Simulation summary

LiRhIn2 (Fm-3m), r2SCAN structure by LAK + Boltzmann transport with a constant relaxation time (remark: the same calculation in r2SCAN missed its lab check on Hall coefficients for a constant mean free path) -> ordinary Hall coefficient R0 in the weak-field limit at 295 K (negative for electron-like carriers) 1.10 ×10⁻¹⁰ m³/C
B32 LiZn, after r2SCAN structural relaxation by r2SCAN + Boltzmann transport with a constant relaxation time (remark: this method missed its lab check on Hall coefficients for a constant mean free path) -> ordinary Hall coefficient R0 in the weak-field limit at 295 K (negative for electron-like carriers) 0.912 ×10⁻¹⁰ m³/C
CeMg2Si2-type BaPd2As2, after r2SCAN structural relaxation by r2SCAN+SOC + Boltzmann transport with a constant relaxation time (remark: the same calculation in r2SCAN missed its lab check on Hall coefficients for a constant mean free path) -> ordinary RH at 295 K (H ∥ a, low-field limit, negative if electron-like) 2.50 ×10⁻¹⁰ m³/C, ordinary Hall coefficient R0 in the low-field limit (T = 295 K, H ∥ c, negative for electrons) -0.437 ×10⁻¹⁰ m³/C, ordinary ⟨RH⟩ (295 K, B → 0, orientation average) 1.52 ×10⁻¹⁰ m³/C
MgCu2-type SrAl2 (Fd-3m), after r2SCAN structural relaxation by HSE06 + Boltzmann transport with a constant relaxation time (remark: the same calculation in r2SCAN missed its lab check on Hall coefficients for a constant mean free path) -> ordinary Hall coefficient R0 in the weak-field limit at 295 K (negative for electron-like carriers) 2.33 ×10⁻¹⁰ m³/C
Li2La2Ge3 (Cmcm), r2SCAN cell and atomic positions, with b > c > a by LAK + Boltzmann transport with a constant mean free path (remark: the same calculation in r2SCAN missed its lab check; a component's sign depends on the scattering that is assumed; so anisotropic that a polycrystal's value can lie far from the mean) -> ordinary RH at 295 K (H ∥ a, low-field limit, negative if electron-like) -20.6 ×10⁻¹⁰ m³/C, weak-field ordinary Hall coefficient at 295 K with the magnetic field along the b axis 7.57 ×10⁻¹⁰ m³/C, ordinary Hall coefficient R0 in the low-field limit (T = 295 K, H ∥ c, negative for electrons) 28.6 ×10⁻¹⁰ m³/C, ordinary ⟨RH⟩ (295 K, B → 0, orientation average) 5.22 ×10⁻¹⁰ m³/C
antiperovskite Y3TlC (Pm-3m), after r2SCAN structural relaxation by LAK + Boltzmann transport with a constant mean free path (remark: the same calculation in r2SCAN missed its lab check; its Fermi surface is small, so slight doping could change this greatly) -> ordinary Hall coefficient R0 in the weak-field limit at 295 K (negative for electron-like carriers) -219 ×10⁻¹⁰ m³/C
LuPd2Si2 (I4/mmm), after r2SCAN structural relaxation by r2SCAN+SOC + Boltzmann transport with a constant mean free path (remark: the same calculation in r2SCAN missed its lab check) -> ordinary RH at 295 K (H ∥ a, low-field limit, negative if electron-like) 1.41 ×10⁻¹⁰ m³/C, ordinary Hall coefficient R0 in the low-field limit (T = 295 K, H ∥ c, negative for electrons) -1.01 ×10⁻¹⁰ m³/C, ordinary ⟨RH⟩ (295 K, B → 0, orientation average) 0.602 ×10⁻¹⁰ m³/C
C14 MoBe2 (P63/mmc), r2SCAN structure by LAK + Boltzmann transport with a constant relaxation time (remark: the same calculation in r2SCAN missed its lab check on Hall coefficients for a constant mean free path; the mean Hall coefficient's sign depends on the scattering that is assumed) -> ordinary RH at 295 K (H ∥ a, low-field limit, negative if electron-like) -4.82 ×10⁻¹⁰ m³/C, ordinary Hall coefficient R0 in the low-field limit (T = 295 K, H ∥ c, negative for electrons) 2.52 ×10⁻¹⁰ m³/C, ordinary ⟨RH⟩ (295 K, B → 0, orientation average) -2.37 ×10⁻¹⁰ m³/C